compound  symmetry  system  experiment  method  remark  result
monoclinic Li3AlGa2O6  Cm  point defect V_{O}^{0} (site 3 of 4), 36-atom simulation cell  -  evGW@r²SCAN  -  calculated largest eigenvalue gap in the neighborhood of the Fermi level 4.436 eV; calculated E_LUMO − E_HOMO 4.436 eV
tetragonal Al2BAs3  I-4m2  -  -  r²SCAN  -  calculated largest eigenvalue gap in the neighborhood of the Fermi level 1.140 eV; calculated E_LUMO − E_HOMO 1.140 eV
orthorhombic FrY2F7  Cmmm  point defect S_{F} (site 2 of 3), site fraction 1/21  -  HSE  -  calculated largest eigenvalue gap in the neighborhood of the Fermi level 3.900 eV; calculated E_LUMO − E_HOMO 2.258 eV; M_tot per cell 1 μ_B
orthorhombic AlVO4 (aluminum vanadate)  Pnc2  point defect v_{V}^{0}, 24-atom simulation cell  -  GGA-PBEsol  doubtful  calculated largest eigenvalue gap in the neighborhood of the Fermi level 0.902 eV
cubic PtGeTe  P213  point defect V_{Te}^{0}, 24-atom simulation cell  -  HSE12s  -  calculated largest eigenvalue gap in the neighborhood of the Fermi level 0.345 eV; calculated E_LUMO − E_HOMO 0.345 eV
monoclinic Sc2Ga3AlN6  C2/m  -  -  DD-r²SCANH  -  calculated largest eigenvalue gap in the neighborhood of the Fermi level 3.077 eV; calculated E_LUMO − E_HOMO 3.077 eV
rhombohedral Ga6AlN7  R3m  point defect Si_{N} (site 1 of 7), x_Si = 4.76%  -  HSE12  doubtful: a missing or small moment may come from starting with too little spin, or none  calculated largest eigenvalue gap in the neighborhood of the Fermi level 1.495 eV
O12 Sc6 W1  R3̄, no. 148  substitutional sodium impurity at the scandium site, 16.7% Na  -  HSE  -  calculated largest eigenvalue gap in the neighborhood of the Fermi level 2.180 eV; calculated E_LUMO − E_HOMO 1.848 eV; M_tot per cell 2 μ_B; largest single-site spin moment (m_max) 0.649 μ_B
orthorhombic Rb2Mg3GeP4  C222  point defect S_{P}, site fraction 1/16  -  GGA-PBEsol  doubtful: the cell isn't fully relaxed  calculated largest eigenvalue gap in the neighborhood of the Fermi level 0.582 eV; calculated E_LUMO − E_HOMO 0.000 eV
behoite (BeH2O2)  -  -  -  AM05  -  calculated largest eigenvalue gap in the neighborhood of the Fermi level 5.736 eV; calculated E_LUMO − E_HOMO 5.736 eV
kesterite-type copper zinc germanium sulfide  -  point defect Rh_{Cu} (site 1 of 2), site fraction 1/10  undoped Cu2ZnGeS4 (kesterite, I-4): band gap 1.85 eV (direct)  HSE  -  calculated largest eigenvalue gap in the neighborhood of the Fermi level 1.294 eV; calculated E_LUMO − E_HOMO 1.294 eV; M_tot per cell 2 μ_B; largest single-site spin moment (m_max) 1.341 μ_B
monoclinic Y2ZnMnO6  C2/m  vanadium-on-manganese substitution, site fraction 1/4  -  HSE  -  calculated largest eigenvalue gap in the neighborhood of the Fermi level 2.698 eV; calculated E_LUMO − E_HOMO 2.698 eV; M_tot per cell 10 μ_B; largest single-site spin moment (m_max) 2.735 μ_B
Eu2H3Cl  P-3m1  Se substituting for Cl, 1 in 4  -  HSE  -  calculated largest eigenvalue gap in the neighborhood of the Fermi level 0.938 eV; calculated E_LUMO − E_HOMO 0.286 eV; M_tot per cell 55 μ_B; largest single-site spin moment (m_max) 6.789 μ_B
MgCd7SSe7  P3m1  Zn substituting for Cd (site 6 of 7), 1 in 21  -  HSE  -  calculated largest eigenvalue gap in the neighborhood of the Fermi level 1.736 eV; calculated E_LUMO − E_HOMO 1.736 eV
triclinic CaGe2O5  -  point defect Mn_{Ge} (site 3 of 3), site fraction 1/8  -  r²SCAN+rVV10  -  calculated largest eigenvalue gap in the neighborhood of the Fermi level 1.131 eV; calculated E_LUMO − E_HOMO 1.131 eV
triclinic MgZn7S4Se4  P1  point defect V_{Se}^{0} (site 2 of 4), 32-atom simulation cell  -  HSE  -  calculated largest eigenvalue gap in the neighborhood of the Fermi level 2.808 eV; calculated E_LUMO − E_HOMO 2.808 eV
cubic CuH3NCl  I213  point defect V_{N}^{0}, 48-atom simulation cell  -  GGA-PBEsol  -  calculated largest eigenvalue gap in the neighborhood of the Fermi level 1.872 eV; calculated E_LUMO − E_HOMO 0.000 eV
trigonal Fr11RbH4Cl8  P3m1  -  -  HSE  -  calculated largest eigenvalue gap in the neighborhood of the Fermi level 3.608 eV; calculated E_LUMO − E_HOMO 3.608 eV
orthorhombic In3Ga2N5  Imm2  point defect V_{Ga}^{0}, 30-atom simulation cell  -  HISS  -  calculated largest eigenvalue gap in the neighborhood of the Fermi level 1.994 eV; calculated E_LUMO − E_HOMO 1.994 eV; M_tot per cell 3 μ_B; largest single-site spin moment (m_max) 0.777 μ_B
monoclinic CdHgZn2S4  Pm  point defect Al_{Cd}, site fraction 1/4  -  HSE  -  calculated largest eigenvalue gap in the neighborhood of the Fermi level 1.806 eV; calculated E_LUMO − E_HOMO 0.000 eV
tetragonal Ag2CdSnTe4  I-42m  point defect Se_{Te}, site fraction 1/16  -  evGW0@r²SCAN  -  calculated largest eigenvalue gap in the neighborhood of the Fermi level 0.365 eV; calculated E_LUMO − E_HOMO 0.365 eV
rhombohedral NaLaTl2I6  R3  -  -  HSE  -  calculated largest eigenvalue gap in the neighborhood of the Fermi level 4.145 eV; calculated E_LUMO − E_HOMO 4.145 eV
monoclinic Ti3SiO8  P2/m  point defect Bi_{Si}, site fraction 1/4  -  mBEEF  -  calculated largest eigenvalue gap in the neighborhood of the Fermi level 1.084 eV; calculated E_LUMO − E_HOMO 0.214 eV
trigonal Zn2SeTe  P3m1  point defect Ga_{Zn} (next to 1 Se and 3 Te), site fraction 1/18  undoped ZnSe0.5Te0.5 (alloy, F-43m): band gap 2.12 eV  r²SCAN+D4  -  calculated largest eigenvalue gap in the neighborhood of the Fermi level 1.044 eV; calculated E_LUMO − E_HOMO 0.000 eV